Crystal & Space group & Case & Functional & Remark & net spin moment [Bohr magnetons per atom] \\
\hline
ScCoPtGa & F-43m & (110) surface, 8.7 Å film & r²SCAN & - & 0.28 \\
La2Ni2O5 & C2/c & - & HISS & - & 0.22 \\
Tl2ReBr6 & C2/m & sheet, 2 layers & r2SCAN+rVV10 & not the ground state & 0.33 \\
Rh7Ni2 & P-31m & (0001) surface, 12.8 Å film & vdW-DF-C09 & - & 0.30 \\
Mn2RuSn & F-43m & - & LDA & doubtful & 0.51 \\
ScVAs2O8 & C2/m & - & GGA-PBEsol & - & 0.17 \\
Co$_2$PtNi$_2$ & - & (10$\bar{1}$1)-oriented film, ~9 Å thick, indexed on the ordered crystal's axes, outermost Co replaced by Pd & TM & - & 0.92 \\
LiCrSe$_2$ & P$\bar{3}$m1 & - & r2SCAN+rVV10 & - & 0.75 \\
AgNi$_2$GaF$_8$ & Cmmm & - & WC & - & 0.33 \\
RuNi$_5$ & Pmmn & - & r²SCAN & - & 0.94 \\
Fe3Co5 & P3m1 & - & HSE & - & 2.21 \\
VMoF6 & R-3 & (10-10) surface, 7.4 Å film & HSE & - & 0.62 \\
Y$_6$FeSn$_2$ & P$\bar{6}$2m & - & HSE & - & 0.12 \\
ordered Mn$_2$Ga$_{0.5}$Al$_{2.5}$ & C2/m & (100) surface, t$_{film}$ = 11.8 Å & r2SCAN+rVV10 & - & 1.28 \\
Zr3Mn2Zn & P4/mmm & (110) surface, 9.0 Å film & WC & - & 0.39 \\
CdCl2-type cobalt dichloride & - & two-dimensional structure, 3 layers thick & r²SCAN & - & 1.00 \\
IrCoPtAl & P4mm & - & GGA-PBEsol & - & 0.61 \\
Mg$_2$Sc$_2$MnS$_6$ & - & (110)-oriented film, with a thickness of about 10 Å, orientation given in the ordered crystal's own axes & HISS & - & 0.45 \\
CaCoTeO$_5$ & C2/c & (110) surface, t$_{film}$ = 10.1 Å & r²SCAN & - & 0.38 \\
CrWN$_2$ & R3m & (11$\bar{2}$0) surface, t$_{film}$ = 8.5 Å & vdW-DF-cx & not the ground state & 0.74 \\
Co$_2$Pd$_2$Ni$_5$ & - & (100)-oriented film, ~10 Å thick, indexed on the ordered crystal's axes, outermost Co replaced by Fe & GGA-PBEsol & - & 1.00 \\
Sc3Mn2IrSn3 & Amm2 & - & r²SCAN & - & 0.84 \\
Fe$_4$Pt$_2$Pd$_3$ & C2/m & (100) surface, t$_{film}$ = 8.0 Å & r2SCAN+rVV10 & - & 1.66 \\
Mo$_4$CrW$_3$Mn$_4$Al$_4$ & P$\bar{4}$3m & - & r²SCAN & not the ground state; doubtful & 0.99 \\